[r2SCAN + T-matrix and Boltzmann transport] bixbyite In2O3, Be_In, C2-symmetry In site, q = +3, Be relaxed off-centre, phonon–free-carrier scattering off, 1×10²⁰ defects per cm³, 300 K, relaxation time approximation (remark: this method missed its lab check on dopants that give free carriers; the defect's scattering is probably a little low): vibrational frequency below which modes carry 50% of the phonon heat flux = 1.2 THz, phonon MFP at 50% thermal conductivity accumulation = 180 nm
[HSE06 (partly with r2SCAN force constants) + T-matrix and Boltzmann transport] β-Ga2O3 in C2/m, Pb on Ga's site, octahedral Ga site, charge +1, no free-carrier scattering, 1e20 defects/cm³, 300 K, relaxation-time approximation (remark: the same calculation in r2SCAN missed its lab check on dopants that give free carriers; the defect's scattering is probably a little low): vibrational frequency below which modes carry 50% of the phonon heat flux = 2.0 THz, phonon MFP at 50% thermal conductivity accumulation = 51 nm